DFT results

Zr-Mo-Al compound Zr₂MoAl₃ [P6₃/mmc], compare: mixture
functional: DFT-PBEsol
volume in PBEsol: 17.57 Å³ per atom
formation energy in PBEsol: -0.398 eV per atom
largest moment on an atom in PBEsol: 0.00 μB

As2 B1 Fe4 [I4/mcm], compare: mixture
functional: DFT-PBEsol
volume in PBEsol: 11.06 Å³ per atom
formation energy in PBEsol: -0.220 eV per atom
largest moment on an atom in PBEsol: 1.10 μB

scandium tantalum nitride (Sc₅Ta₂N₅) [I4/mmm], compare: mixture
functional: DFT-PBEsol
volume in PBEsol: 12.52 Å³ per atom
formation energy in PBEsol: -1.655 eV per atom